Calculations on SiH4 adsorbed on buckled-dimer p(2×2) phase of the clean (100) face of germanium (cell footprint 1.28 nm²) with transition-state theory on optB88-vdW//r²SCAN+rVV10 (remark: not checked against measurements) yield an Arrhenius activation energy of molecular desorption at 250 °C of 0.24 eV, a base-10 logarithm of the rate constant for desorption of the intact molecule in s⁻¹ at 150 °C of 11.4, a base-10 logarithm of the rate constant for desorption of the intact molecule in s⁻¹ at 250 °C of 12.0, a base-10 logarithm of the rate constant for desorption of the intact molecule in s⁻¹ at 350 °C of 12.4 and a base-10 logarithm of the rate constant for desorption of the intact molecule in s⁻¹ at 450 °C of 12.6.
Calculations on a free-standing 0.75 nm thick (100) film of IrAl (Pm-3m) (5 atomic layers, both faces Al-terminated) with PBEsol on rescaled r²SCAN geometries yield a largest local magnetic moment on any atom of 0.06 μ_B, a lowest signed atom-resolved magnetic moment (positive along the largest moment) of -0.06 μ_B and a net magnetic moment per 5-atom cell (sum of atomic moments) of 0.00 μ_B.
Calculations on a Ga atom (bonded to 4 O; 3.55 Å from the defect) at an O vacancy holding one H (charge -1; as H on metal; the missing O was bonded to 2 In and 1 Ga; nearest metals Ga at 1.7 Å, In at 2.6 Å, Ga at 3.2 Å, Zn at 3.3 Å and In at 3.5 Å) in amorphous InGaZnO$_4$ with a low mass density of 4.75 g cm⁻³ with DFT-r2SCAN (remark: such values missed their lab check; a learned potential made the glass; it may ionize in a larger cell; metals trap two of the electrons, and in HSE06 such forms are almost never as stable as charge +1) yield a quadrupole interaction constant C_Q of the ⁷¹Ga nucleus of -17.2 MHz and a η (EFG) of 0.09.
With DFT-HSE06, we obtain for H_i near the interfaces of the Hf$_{0.5}$Zr$_{0.5}$O$_2$/SiO$_2$/Si(001) stack (depth 1.0 Å in Si at interface 1 (top (001) Si face against SiO$_2$), bonded to 2 Si in charge state +1 and to 1 Si in charge state -1) (remark: one site in one model; a metastable level; a lower state of another sort isn't counted; this method missed its lab check) an E$_t$ − E$_v$ (+1/0), Si of 1.09 eV, an E$_C$ − E$_t$ (+1/0, Si) of 0.03 eV, an E$_t$ − E$_v$ (+1/0), a-SiO$_2$ of 5.06 eV, a separation between the amorphous SiO$_2$ conduction-band edge and the +1/0 trap level, E$_C$ − E$_t$ of 2.41 eV, an E$_t$ − E$_v$ (+1/0), a-Hf$_{0.5}$Zr$_{0.5}$O$_2$ of 4.20 eV and a separation between the amorphous Hf$_{0.5}$Zr$_{0.5}$O$_2$ conduction-band edge and the +1/0 trap level, E$_C$ − E$_t$ of 1.11 eV.
Calculations on the reaction O-H* + Ru(EtCp)2 → O-Ru(EtCp)* + EtCpH (Ru(EtCp)2 = bis(ethylcyclopentadienyl)ruthenium) at a full inhibitor layer of (dimethylamino)trimethylsilane (bound by SiMe3(NMe2) + H* → SiC3H9* + C2H7N; 2.7 per nm²), less one molecule per cell, on amorphous Al$_2$O$_3$ film surface with an areal OH density of 7.2/nm² (1.11 nm² surface unit cell, gas-phase pressure of 10 Pa) with transition-state theory on ωB97M-V//r²SCAN+rVV10 (remark: not checked against measurements; an unconfirmed saddle; one patch of a glass that a learned potential made; the slab has a lower form; with estimated vibrations) yield an Arrhenius activation energy for reaction from the adsorbed state (250 °C) of 3.19 eV, a decadic logarithm of the rate coefficient in s⁻¹ for reaction out of the adsorbed state at 250 °C of -18.8, a log10 of the reverse rate constant in s⁻¹ at 250 °C of -0.3 and a log10 of the reaction probability per surface collision at 250 °C of -27.8.
Calculations on polar orthorhombic (Pca21) Hf$_{0.5}$Zr$_{0.5}$O$_2$ with Sc on 6.25% of the cation sites and compensating vacancies on 1.56% of the O sites ((111) layer, +2% biaxial strain, one quasi-random Hf$_{15}$Zr$_{15}$Sc$_2$O$_{63}$ structure, lowest polarization-inversion path found with no constraint on the path, 32 formula units) with r²SCAN+rVV10 yield a V$_{TS}$ per cation of 34.12 Å3 and a computed energy gap (at the transition state) of 4.18 eV.
Calculations on an inhibitor layer of ethanol (bound by EtOH → C2H5O* + ½ H2) on bare TiN(100) (1.78 nm² cell) with RPBE//r²SCAN+rVV10 (remark: r2SCAN+rVV10 missed its lab check on layers' densities and losses) yield a saturation coverage, until sites run out or further molecules gain over 0.9 eV less than the first of 6.7 molecules per nm².
With DFT-r2SCAN, we obtain for ScRh3 (Pm-3m) (remark: not checked against measurements) a specific Sharvin conductance, (001) plane of 1.03 ×10¹⁵ S/m², a specific Sharvin conductance, (110) plane of 0.989 ×10¹⁵ S/m², a specific Sharvin conductance, (111) plane of 0.990 ×10¹⁵ S/m² and a ⟨G/A⟩ in the ballistic limit, averaged over all plane normals of 1.00 ×10¹⁵ S/m².
Calculations on the reaction AlH(N(CH3)2)* → Al(N(CH3)2)* + H* on Al-terminated Al3Ta(110) with harmonic transition-state theory on RPBE//rev-vdW-DF2 yield a log10(k$_f$/s⁻¹) at 200 °C of 4.8, a log10(k$_f$/s⁻¹) at 300 °C of 6.2 and a log10(k$_f$/s⁻¹) at 400 °C of 7.2.
Calculations on the conversion of [Hf(HO$_2$)(OH)$_3$(H$_2$O)$_2$] to [Hf(HO$_2$)$_2$(OH)$_2$(H$_2$O)$_2$] in water with uptake of H$_2$O$_2$ and release of H$_2$O (ligand, in any protonation state: peroxide) with r²SCAN-D4/SMD//B3LYP-D4 with 12 explicit outer waters (remark: not checked against measurements, and ωB97M-V/SMD's mean absolute error on binding constants is 1.8 log units) yield a log10 equilibrium constant (25 °C) of 0.1.
With r²SCAN with semicore states, we obtain for a Zn atom (bonded to 4 O at 1.94 to 2.10 Å) in amorphous indium gallium zinc oxide with an atomic ratio of In:Ga:Zn = 1:1:2 (defect-free, melt-quenched sample 6) (remark: such values missed their lab check; a learned potential made the glass; the sign means little, as η is near 1) a ⁶⁷Zn C_Q of -18.1 MHz.
Calculations on Fe at the Al position (Fe$_{\mathrm{Al}}$) in Al$_3$YN$_4$ (No. 8) (alloy with ordered site occupancy, 2a crystallographic site with 4 adjacent nitrogen atoms, 1.96 Å away on average) with r²SCAN with HSE06 band edges (remark: such peaks were too low in GaN; this method missed its lab check on levels) yield a free-to-bound emission peak (radiative hole capture, initial q = -1) of 1.69 eV.
Calculations on the reaction O-H* + Hf(MeCp)2Me(OMe) → O-Hf(MeCp)2(OMe)* + CH4 (Hf(MeCp)2Me(OMe) = methoxo(methyl)bis(methylcyclopentadienyl)hafnium) at a full inhibitor layer of aniline (bound by aniline + OH* → C6H6N* + H2O; 4.2 per nm²), less one molecule per cell, on amorphous HfO$_2$ film surface with an areal OH density of 6.7/nm² (cell footprint 1.19 nm²) with r²SCAN+rVV10 (remark: a surface atom is drawn up, over an unknown barrier; an unconfirmed saddle; one patch of a glass that a learned potential made) yield a transition-state Bader charge of the reacting O atom of -1.29 e, a transition-state Bader charge of the reacting H atom of 0.51 e, a transition-state Bader charge of the reacting Hf atom of 2.35 e and a transition-state Bader charge of the reacting C atom of -0.48 e.
With ωB97X-D3(BJ), we obtain for the TS for the gas-phase reaction of C$_6$H$_5$NH$_2$ with cyclo[OSiH$_2$OSiH$_2$OSiH$_2$OSiH$_2$] to give C$_6$H$_5$NHSiH$_2$OSiH$_2$OSiH$_2$OSiH$_2$OH (singlet path; second reactant: a molecular model of a siloxane ring of four Si; surface modeled: silica) an unsigned imaginary frequency ν$_i$ of 201 cm-1 and a Hirshfeld charge of the first reactant fragment of 0.36 e.
Calculations on the step Si$_2$H$_6$* + F* → SiH$_3$SiH$_2$* + HF* on Mo(110) with a preadsorbed F coverage of 10.7 nm⁻² (1.12 nm² of surface per periodic cell) with rev-vdW-DF2 (remark: not checked against measurements; the layer rearranges into a higher form than its reference, and a lower one may exist; an adsorbed state may be short-lived; it may split as it lands; the layer has a lower arrangement that the search missed) yield a reaction energy for separately adsorbed reactants and products of -0.85 eV.
Calculations on the gas-phase dissociative electron attachment e⁻ + GeMe2I → GeMeI⁻ + CH3 with PBE0-D3(BJ)//ωB97X-D3(BJ) (remark: not checked against measurements) yield a thermochemical threshold E$_{th}$(0 K) of 0.49 eV.
With scalar-relativistic MP2, we obtain for an isolated neutral Tc–W atom pair (most stable electronic state found, E = 0 for the dissociated atoms) (remark: not checked against measurements; lacks spin-orbit coupling, which matters here) an interaction potential at an internuclear distance of 1.1 Å of 126.5 eV, an interaction potential at an internuclear distance of 1.2 Å of 71.06 eV, an interaction potential at an internuclear distance of 1.3 Å of 38.19 eV and an interaction potential at an internuclear distance of 2 Å of -3.103 eV.
With r²SCAN + T-matrix and Boltzmann transport, we obtain for Re at the Al position (Re$_{\mathrm{Al}}$) in wurtzite aluminum nitride (No. 186) (electrically neutral, 1x10^20 defects/cc) (remark: this method missed its lab check) a mode-averaged phonon-defect scattering rate at 2 THz with only the interatomic force constants (IFCs) perturbed of 0.55 ns⁻¹, a mode-averaged phonon-defect scattering rate at 3 THz with only the interatomic force constants (IFCs) perturbed of 3.2 ns⁻¹, a mode-averaged phonon-defect scattering rate at 4 THz with only the interatomic force constants (IFCs) perturbed of 12 ns⁻¹, a mode-averaged phonon-defect scattering rate at 6 THz with only the interatomic force constants (IFCs) perturbed of 95 ns⁻¹, a mode-averaged phonon-defect scattering rate at 8 THz with only the interatomic force constants (IFCs) perturbed of 86 ns⁻¹ and a mode-averaged phonon-defect scattering rate at 12 THz with only the interatomic force constants (IFCs) perturbed of 61 ns⁻¹.
Calculations on interstitial H at the coincidence interface of Al-terminated θ-CuAl2(001) with Ti(0001) (energetically most stable site, one solute per 1.08 nm², matched 3:15 in surface cells, 15° rotated, Ti at 0.1% and -3.6% strain) with DFT-r2SCAN (remark: an idealized interface, with no sites tried inside the Ti; the partner has distorted; the host has moments that may be an artifact; the interface was relaxed in a higher electronic state) yield a shortest H-Ti distance from the solute of 1.86 angstrom and a Voronoi volume V$_V$ of solute H of 10.2 Å3.
Calculations on ruthenium (0001) substrate carrying an adsorbed layer of atomic zinc (1.02 nm² of surface per periodic cell) with harmonic free energies on rev-vdW-DF2 (remark: not checked against measurements; rough, and ignores reactions; a lower bound, as no denser layer was counted) yield an equilibrium coverage (200 °C, under 10 Pa of Zn) of 15.7 per nm², an equilibrium coverage (300 °C, under 10 Pa of Zn) of 15.7 per nm² and an equilibrium coverage (400 °C, under 10 Pa of Zn) of 15.7 per nm².
With r²SCAN + T-matrix and Boltzmann transport, we obtain for oxygen vacancies in periclase (magnesium oxide) (electrically neutral, 1x10^20 defects/cc) (remark: this method missed its lab check; the change in the bonds probably reaches beyond the atoms calculated; a lower structure may have been missed; this charge state may not be the stable one) a phonon thermal conductivity k$_{ph}$ at 300 K for a Casimir length of 20 nm of 18.5 W m⁻¹ K⁻¹, a phonon thermal conductivity k$_{ph}$ at 300 K for a Casimir length of 100 nm of 30.4 W m⁻¹ K⁻¹ and a phonon thermal conductivity k$_{ph}$ at 300 K for a Casimir length of 1000 nm of 41.4 W m⁻¹ K⁻¹.
Calculations on the reaction cyclo[CCHCH2CHCHCHCHCH]* + O* → cyclo[CCCH2CHCHCHCHCH]* + OH* on Cu(111) with harmonic transition-state theory on rev-vdW-DF2 (remark: this method missed its lab check on barriers) yield a 200 °C forward rate constant per site at unit coverages, log10(k/s⁻¹) of 6.8, a 300 °C forward rate constant per site at unit coverages, log10(k/s⁻¹) of 7.9, a 400 °C forward rate constant per site at unit coverages, log10(k/s⁻¹) of 8.8 and a log10 of the reverse reaction rate per site in s⁻¹ at unit coverages and 300 °C of 4.6.
Calculations on the reaction [C4H9S]* + Ru(tmm)(CO)3 → [C4H9S]Ru(tmm)(CO)2* + CO (Ru(tmm)(CO)3 = tricarbonyl(trimethylenemethane)ruthenium) at a full inhibitor layer of butanethiol (bound by BuSH → C4H9S* + H*; 5.1 per nm²), less one molecule per cell, on bare TiSi$_2$ (C54) (001) (1.57 nm² surface unit cell, gas-phase pressure of 10 Pa) with transition-state theory on optB88-vdW//r²SCAN+rVV10 (remark: not checked against measurements; a higher saddle may lie on the way; an unconfirmed saddle; the slab has a lower form; with estimated vibrations) yield an Arrhenius activation energy for reaction from the adsorbed state (250 °C) of 1.73 eV, a decadic logarithm of the rate coefficient in s⁻¹ for reaction out of the adsorbed state at 250 °C of -5.2 and a log10 of the reaction probability per surface collision at 250 °C of -17.0.
Calculations on a superlattice built from repeated rutile TiO$_2$/HfO$_2$ (100) bilayers (2 and 1 cation planes in turn, stress-free, space group Pnn2, the ideal rutile cell's axes) with DFT-PBEsol (remark: the same calculation in r2SCAN+rVV10 missed its lab check; the rutile cell can't hold a distortion that may lower it; the cell is polar, so this may be a frozen ferroelectric's response; undoped rutile TiO2 comes out much too soft) yield a wavenumber of the soft transverse optical phonon polarised along a of 177 cm-1, a frequency of the soft mode polarized along b of 158 cm-1, a polar soft-mode frequency ω$_{SM}$ along c of 248 cm-1, a soft-mode fraction of the ionic dielectric constant along a of 0.51, a soft-mode fraction of the ionic dielectric constant along b of 0.22 and a relative weight of the soft mode in the phonon part of the permittivity (E ∥ c) of 0.57.